Simulation summary

compound	space group	case	functional	remark	result
gas-phase dissociative ionization e⁻ + ZnEtI → ZnI + C2H5⁺ + 2 e⁻	-	-	CCSD(T)//ωB97X-D3(BJ)	not checked against measurements	thermochemical threshold at 0 K 11.04 eV
monoclinic HfO2	P21/c, No. 14	magnesium replacing hafnium, charge -2, no free-carrier scattering, averaged over directions	HSE06 (partly with r2SCAN force constants) + T-matrix and Boltzmann transport	the same calculation in r2SCAN missed its lab check on dopants that give free carriers; the defect's scattering is probably a little low; the host's anharmonic force constants fit less well than usual	lattice heat conductivity for 1 × 10¹⁷ defects per cubic centimetre at room temperature 13.1 W/m·K; phonon thermal conductivity at room temperature and a defect density of 1 × 10¹⁸ cm⁻³ 13.0 W/m·K; k_L (300 K, defect conc. 1e19 cm⁻³) 12.8 W/m·K; lattice thermal conductivity κ_L (300 K, 1e20 defects/cm³) 10.9 W/m·K; phonon thermal conductivity at room temperature and a defect density of 1 × 10²¹ cm⁻³ 6.04 W/m·K
wurtzite AlN	P63mc, No. 186	lithium replacing aluminum, in its lowest form at each charge	r²SCAN	not checked against measurements	defect relaxation volume for q = 0 3.9 Å3; strain derivative of the formation energy in charge state 0 under tensile biaxial strain in the (001) plane -112 meV/%; strain derivative of the defect formation energy for uniaxial stress along [100] (tensile strain positive), charge state 0, minimum over defect orientations -66 meV/%; rate of change of the formation energy with uniaxial-stress tensile strain along [100], q = 0, highest value over orientations -27 meV/%
amorphous Si3N4 surface with 4.3 NH2 nm⁻² and 4.3 NH nm⁻²	-	reaction N-H* + Ru(EtCp)2 → N-Ru(EtCp)* + EtCpH (Ru(EtCp)2 = bis(ethylcyclopentadienyl)ruthenium) at a full inhibitor layer of butyltrihydroxysilane (bound by Si(nBu)(OH)3 + NH2* → SiC4H11O3* + NH3; 3.4 per nm²), less one molecule per cell,, 1.16 nm² cell	ωB97M-V//r2SCAN+rVV10	not checked against measurements; its edge-sharing tetrahedra may be unusually reactive; one patch of a glass that a learned potential made; the reference layer relaxed to a lower form; the separated products may be too high; the slab has a lower form	overall reaction energy, separated reactants to separated products 2.37 eV
amorphous SiO2 with 4.1 OH per 100 Å² of surface	-	reaction [C8H10O2Si]H* + RuO4 → [C8H10O2Si]ORuO2(OH)* at a full inhibitor layer of trimethoxy(phenyl)silane (bound by SiPh(OMe)3 + H* → SiC8H11O2* + CH4O; 2.1 per nm²), less one molecule per cell,, 1.45 nm² cell	HSE06-D3(BJ)//r2SCAN+rVV10	not checked against measurements; one patch of a glass that a learned potential made; the reference layer relaxed to a lower form; the slab has a lower form	reaction energy before product desorption, relative to the separated reactants -2.37 eV
amorphous phase of In-Ga-Zn-O with 1:1:4 cation stoichiometry	-	O atom (bonded to 1 In and 3 Zn; 3.77 Å from the defect) at interstitial H (charge +1; as a hydroxyl; nearest metals Zn at 2.5 Å, In at 2.6 Å, Ga at 2.7 Å, In at 2.8 Å and Zn at 2.9 Å)	LAK on r2SCAN geometries	such values missed their lab check; a learned potential made the glass	C_Q(¹⁷O) 3.79 MHz
Ti on S's site in free-standing monolayer 1T-SnS2	-	-	dielectric-dependent range-separated hybrid r2SCAN	a further charge may be stable	stable charge state at midgap Fermi level 1 e; largest stable q (signed) 2 e; lowest accessible stable charge state q -1 e
amorphous InGaZnO4 of low density (4.75 g/cm³)	-	O atom (bonded to 2 In and 1 Zn; 3.62 Å from the defect) at interstitial H (charge -1; as a hydroxyl; nearest metals Zn at 2.3 Å, In at 2.6 Å, In at 2.7 Å, In at 2.8 Å and Ga at 2.9 Å)	LAK on r2SCAN geometries	such values missed their lab check; a learned potential made the glass; metals trap two of the electrons, and in HSE06 such forms are almost never as stable as charge +1; includes a lasting rearrangement of the glass	C_Q(¹⁷O) 4.08 MHz
amorphous Ga2O3 (a-Ga2O3)	-	O atom (bonded to 3 Ga; 2.84 Å from the defect) at interstitial H (charge +1; as a hydroxyl; nearest metals Ga at 2.4 Å, Ga at 2.5 Å, Ga at 3.0 Å, Ga at 3.3 Å and Ga at 3.4 Å)	HSE06 on r2SCAN geometries	such values missed their lab check; a learned potential made the glass	C_Q(¹⁷O) 6.21 MHz
pristine molybdenum (110) substrate	-	O atom (in CO; bonded to C, and to Mo of the surface) of reacted CO2 (split into O (on Mo) and CO (on Mo)), coverage 0.89 per nm²	r2SCAN ΔSCF on r2SCAN+rVV10 geometries	not checked against measurements; other products may be lower	O 1s binding energy shift relative to O bonded to C in gas-phase CO2 (work function of the adsorbate-free surface added) -5.80 eV; O 1s CLS in the initial-state approximation, relative to O bonded to C in gas-phase CO2, after addition of the adsorbate-free slab's work function -0.66 eV; O 1s BE shift due to final-state effects, referenced to O bound to C in CO2 vapor (WF of the adsorbate-free surface added to the BE) -5.14 eV
the reaction RuOF4* + Si(CH3)3* → RuOF3* + SiF(CH3)3* on Ru(0001)	-	-	optB88-vdW//rev-vdW-DF2	this method puts whole depositions too far uphill	Δ_rE for separately adsorbed species -0.91 eV
bare W(110)	-	reaction [S]* + Hf(MeCp)2Me(OMe) → Me* + [S]Hf(MeCp)2(OMe)* (Hf(MeCp)2Me(OMe) = methoxo(methyl)bis(methylcyclopentadienyl)hafnium) at a full inhibitor layer of butanethiol (bound by BuSH → C4H9* + S* + ½ H2; 2.7 per nm²), 1.48 nm² cell, gas at 10 Pa	transition-state theory on r2SCAN+rVV10	not checked against measurements; from a constrained structure, not a true saddle; with estimated vibrations	log10 of the prefactor of the reaction from the adsorbed state in s⁻¹ at 250 °C 10.7; log10 of the surface reaction rate constant relative to the adsorbed state, k in s⁻¹, T = 250 °C -3.2
α-Al2O3(0001) following HCl adsorption on the bare surface to θ = 0.7 nm⁻²	-	reaction HCl(g) → HCl(surface, split or whole), 1.37 nm² cell	HSE06//r2SCAN+rVV10	not checked against measurements	mean reaction energy between zero coverage and this coverage -2.04 eV
clean 2×1-reconstructed Si(001) surface	-	band of the rock of CH3 bonded to Si (mixed with the wag of SiH2 bonded to C and Si; 2 modes per cell) at the reacting site after the step SiH3CH3(g) → SiH2CH3* + H* (at the two atoms of one dimer (bare Si and bare Si)), 2.4 nm² cell	GGA-PBEsol	the product may have lower forms	mean harmonic wavenumber weighted by IR intensity 824 cm⁻¹
anatase TiO2 with 1 Mg for Ti and 2 Sb for Ti in 8 formula units	-	lowest arrangement found, stress-free, space group P2, the ideal anatase cell's axes a ≤ b, single domain at 0 K and fixed strain	GGA-PBEsol	the same calculation in r2SCAN+rVV10 missed its lab check	isotropic average of the static dielectric tensor 27.4; ε_s along a 32.6; static κ along the b axis 32.6; static ε_r along c 17.1
gas-phase DEA reaction GeFCl3 + e⁻ → GeFCl2 + Cl⁻	-	-	CCSD(T)//ωB97X-D3(BJ)	not checked against measurements	thermochemical threshold at 0 K 0.40 eV
Cu monomer on Cu(111)	-	-	transition-state theory on r2SCAN+rVV10	this method missed its lab check on barriers; only a scale, as the barrier is under 3 kT	hop frequency per pathway in the easiest direction at 25 °C 2.1e+11 s⁻¹; hop frequency per pathway in the easiest direction at 100 °C 3.3e+11 s⁻¹; hop frequency per pathway in the easiest direction at 250 °C 5.5e+11 s⁻¹; hop frequency per pathway in the easiest direction at 400 °C 7.3e+11 s⁻¹
a free-standing (-111) film of 5 cation layers cut from monoclinic (P21/c) Hf0.5Zr0.5O2	-	Hf and Zr in alternate planes, with 2 × (O replaced by NH) on each face per 44 Å² cell	r2SCAN+rVV10	not checked against measurements	interlayer spacing between cation layers 1 and 2 (numbered from the surface, averaged over both faces) 3.119 angstrom; interlayer spacing between cation layers 2 and 3 (numbered from the surface, averaged over both faces) 3.160 angstrom
amorphous SiCN:H with a hydrogen content of 39 at.% (simulation cell Si36N22C28H54)	-	one CO2 molecule	transition-state theory on r2SCAN on r2SCAN+rVV10 geometries	not checked against measurements; the glass is a bond-switching model; may hold only below about 10^4 Pa; for the intact gas, which may also react with the glass; uncertain by an order of magnitude or more; a real film may be far more permeable; in some cells the top is approximate, as no saddle converged	5-cell median of log₁₀ permeability at 25 °C in the dilute limit, with permeability in mol·m/(m²·s·Pa) -24.1
Sr2PbGe2	Cmmm, No. 65	r2SCAN structure, axes a < c < b	GGA-PBEsol	-	ballistic conductance per unit area across the (111) plane 0.372 ×10¹⁵ S/m²
reaction Ta(N(CH3)2)5(NH2)* → Ta(N(CH3)2)5* + NH2* on N-terminated ε-TaN(10-11)	-	-	optB88-vdW//rev-vdW-DF2	this method puts whole depositions too far uphill	Δ_rE for separately adsorbed species -1.37 eV
Ir	Fm-3m, No. 225	under a constant hydrostatic pressure of 4 GPa, in tension along [111], other stresses relaxed, stress and strain counted from the hydrostatic state	r²SCAN	not checked against measurements; in r2SCAN an instability sets in before the peak	ideal strength in tension (first peak of the true stress vs. strain curve) 53.6 GPa; critical engineering strain ε_c at peak tensile stress 17.5 %
clean RuAl(110) surface	-	C atom (in C2H6FSi; bonded to 3 H and Si; one of 2 alike) of reacted SiMe3F (split into C2H6FSi (on Ru) and CH3 (on Ru)), coverage 1.00 per nm²	PBEsol ΔSCF on r2SCAN+rVV10 geometries	not checked against measurements; other products may be lower	core-level C 1s binding-energy shift (relative to C bonded to 3 H and Si in gaseous SiMe3F, after adding the adsorbate-free surface's work function) -1.67 eV
Cl atom elimination from TaOCl upon gas-phase electron capture to leave the TaO⁻ anion	-	-	B2GP-PLYP-D3(BJ)//ωB97X-D3(BJ)	not checked against measurements; a ground state's spin is unsure; lacks the spin-orbit correction; spin-contaminated	thermochemical threshold at 0 K 3.66 eV